DFT results

- Ca₃PBr₃ [Pm3̄m], -1.5% uniaxial strain along [001], other dimensions held: HSE06 computed band gap Eg 2.46 eV
- ZrPdGa [Cm]: HSE06 computed band gap Eg 0.00 eV
- VCr₃SeS₅ [P1]: evGW0@r2SCAN (remark: not the ground state) computed band gap Eg 1.09 eV
- W₂PtNi [Pmm2]: LDA computed band gap Eg 0.00 eV
- NbV₂ [Fd3̄m]: optB88-vdW computed band gap Eg 0.00 eV
- zinc metagermanate [Amm2]: HSE06 computed band gap Eg 3.38 eV
- Cu2CdGeSTe3 [Cm]: AM05 computed band gap Eg 0.00 eV
- KRhTe₂ [P3̄m1]: QSGW computed band gap Eg 1.29 eV
- NiGaP [F-43m]: HSE06 computed band gap Eg 0.00 eV
- Mg2Zn2SeTe3 [P-4m2], on the lattice of Cd2Zn2SeTe3: PBEsol computed band gap Eg 1.55 eV
- Zr₃Ga [Pm3̄m], on the lattice of Zr3Sn: HISS computed band gap Eg 0.00 eV
- Eu₂Rh₄AsP₃ [Amm2]: PBEsol computed band gap Eg 0.00 eV
- Sb₄Se₄TeS [P2/m], -1% biaxial strain in the (001) plane: LDA computed band gap Eg 0.00 eV
- BaSr₂Te₃ [P3̄m1]: DSH computed band gap Eg 2.88 eV
- TaPt2S3Se3 [P3m1]: HSE06+D3(BJ) computed band gap Eg 0.00 eV
- Pd₃Hg [I4/mmm], on the lattice of Pd3In: HSE12s computed band gap Eg 0.00 eV